DFT results

Within r2SCAN meta-GGA, the nitrogen interstitial (Nᵢ) in bixbyite In₂O₃ (charge +3, C2 symmetry, atom: the defect's N, with 2 O as neighbours) is found to have a bond angle O-N-O of 112 degrees.